First-principles data

TiW3O8 in P2 was studied in vdW-DF-cx (remark: doubtful: it includes the strain energy of another functional's geometry), where its excess enthalpy over a mechanical mixture of Pbcn WO2 and Pbcn TiO2 equals 69.62 meV per atom.